Calculated properties

According to r²SCAN+rVV10, a short-circuited Co(0001)/ZrO2(111)/Co(0001) capacitor with a polar Pca2_1 film (6 cation planes thick, hcp Co strained to fit the film, abrupt single-domain model, polarization counted from cubic fluorite, planes counted from the interface that the polarization points away from) (remark: not checked against measurements; an electrode reconstructed) has a layer-projected DOS at the Fermi energy, cation layer 1 of 0.039 per eV per cation, a layer-projected DOS at the Fermi energy, cation layer 2 of 0.0022 per eV per cation, a layer-projected DOS at the Fermi energy, cation layer 3 of 0.00015 per eV per cation, a layer-projected DOS at the Fermi energy, cation layer 4 of 0.00025 per eV per cation, a layer-projected DOS at the Fermi energy, cation layer 5 of 0.0039 per eV per cation and a layer-projected DOS at the Fermi energy, cation layer 6 of 0.079 per eV per cation.
At the harmonic transition-state theory on r²SCAN+rVV10//rev-vdW-DF2 level, the elementary step NiCl2* → NiCl* + Cl* on δ-phase Ni2Si(100) in the b < a < c axis setting (Ni termination) with I pre-adsorbed at 5.7 per nm² (surface cell area 1.05 nm²) (remark: the same calculation in rev-vdW-DF2 missed its lab check on clean surfaces' barriers; it may split as it lands; the barrier may be too low, as DFT didn't follow the whole path) shows a log10(k_f/s⁻¹) at 200 °C of 1.8, a log10(k_f/s⁻¹) at 300 °C of 3.6 and a log10(k_f/s⁻¹) at 400 °C of 4.9.
At the optB88-vdW//rev-vdW-DF2 level, the reaction HCOOH* → HCOO* + H* on Ir(111) precovered with 2.9 PF3 per nm² (1.03 nm² cell) (remark: the same calculation in rev-vdW-DF2 missed its lab check on clean surfaces' barriers; any barrier to entering the layer is left out) shows an E_a,app (from the gas-phase reactant) of -0.42 eV.
At the r²SCAN on HSE06 geometries level, Cl on O's site next to Sc on Zr's site in monoclinic ZrO2 (P21/c) (charge +1, spin 1/2, on the O site with 3 Zr at a mean 2.09 Å, about C1 symmetry, nucleus: O with 4 Zr at 2.16 to 2.27 Å, 2.82 Å from the atom with the most spin) (remark: this charge is never the stable one; in a test radical the isotropic part was over 25% off the all-electron value) shows an a_iso(¹⁷O) of -5.46 MHz and an anisotropic ¹⁷O hyperfine coupling constant b (A∥ = a + 2b) of -4.42 MHz.
According to r²SCAN, SrF2 (No. 225) (fluorite lattice, pulled along [100], free to deform laterally and in shear) (remark: this method missed its lab check; in r2SCAN an instability sets in before the peak) has an ideal tensile strength (ITS, first local maximum in true stress) of 35.0 GPa and an ideal strength normalized by Young's modulus of 0.346.
At the r²SCAN+rVV10 level, the reaction W-O + HF → W-F + H-O of one molecule with one W-O bond in amorphous WO3 (at one 1.94 Å bond picked as typical, with the attacked W bonded to 6 O, and the leaving O to 2 W at an angle of 121° to the bond) (remark: this method missed its lab check on reaction energies; a learned potential made the glass; its cells are open ones, with large voids; the search is unsure in glasses with a metal; the attacked bond doesn't fully break) shows a reaction free energy (25 °C, 1 bar of each gas) of 0.75 eV, a reaction free energy (400 °C, 1 bar of each gas) of 1.33 eV and a reaction free energy (900 °C, 1 bar of each gas) of 2.08 eV.
At the ωB97M-V/C-PCM//B3LYP-D4 level, the cleavage of the Al–O bond by HF in water for the AlCl2(H2O)-OAl(OH)2(H2O) cluster model of Al2O3 (3 added explicit waters, c(etchant) = 1 mol/L, via initial addition of the new group to the metal) (remark: this method missed its lab check; the change with temperature is unreliable; the metal has fewer neighbors than in many solids, so may react far more easily than its film; the metal may hold too few waters; ωB97M-V's barriers on metals are below measured ones; forms with a further bridge, which can be much lower, were left out) shows a log10 of the Eyring rate constant per bond (s⁻¹) at 80 °C and 1 M etchant of 4.7.
According to LAK on r²SCAN geometries, Zn-doped 3C-SiC (F-43m) with 6.25% of the Si sites substituted (3.0×10²¹ cm⁻³) (periodic neutral impurities, r2SCAN lattice of the undoped host, spin-orbit coupling neglected) (remark: not checked against measurements; its carriers are neither clearly free nor bound) has a doping-induced conduction band edge shift (aligned at the host cores) of 0.288 eV, a spectral weight retained by the conduction band edge of 94 %, a zinc character of the conduction band edge of 4.7 % and a difference in conduction band edge energy between spin channels (minority minus majority) of 0.008 eV.
According to DD-PBE0 on HSE06 geometries, boron substituting for silicon adjacent to an oxygen-site vacancy in HfSiO4 (No. 141) (charge +2, spin 1/2, about Cs symmetry, nucleus: O with 1 Si at 1.63 Å and 2 Hf at 2.09 to 2.40 Å, 2.57 Å from the atom with the most spin, mean of 2 alike) has an a_iso(¹⁷O) of -12.4 MHz, an anisotropic ¹⁷O hyperfine coupling constant b (A∥ = a + 2b) of -10.6 MHz, an e²qQ/h for ¹⁷O of 3.11 MHz and a ∫(ρ↑ − ρ↓) dV over the atom's Voronoi cell of 0.058 electrons.
At the r²SCAN level, barium substituting for hafnium adjacent to sulfur substituting for oxygen in baddeleyite-type HfO2 (charge-state-specific ground-state geometry) (remark: not checked against measurements) shows a relaxation volume in charge state +2 with the Fermi level at the valence band maximum of 20.6 Å3, a relaxation volume for q = +2, E_F at the CBM of 22.3 Å3, a change in formation energy per unit tensile biaxial strain in the (001) plane for charge state +2 with the Fermi level at the valence band maximum of -438 meV/% and a strain coefficient of the formation energy for uniaxial stress along [100], tension positive, charge state q = +2, E_F = VBM of -118 meV/%.
According to RPBE ΔSCF on r²SCAN+rVV10 geometries, an Al atom (in CH3Al; bonded to C, and to N of the surface) of the adsorbed product of the step AlMe2* → AlMe* + Me* (earlier: AlMe3 monomer dissociates at its bond to Me) on clean (100)-oriented TiN surface (θ = 0.86 nm⁻²) (remark: not checked against measurements; the program warned about the relaxation's electronic state; the product may have lower forms) has a core-level Al 2p3/2 binding-energy shift (relative to Al bonded to 3 C in gaseous AlMe3, after adding the adsorbate-free surface's work function) of -4.30 eV.
According to ωB97M-V//ωB97X-D3(BJ), the gas-phase dissociation CrCp(NH2)⁻ → Cr(NH2) + Cp⁻ (remark: not checked against measurements) has a dissociation energy (T = 0 K) of 1.99 eV.